According to r²SCAN, the (100) surface of Bi2NiO6 in P42/mnm has a surface energy of 1.03 J/m².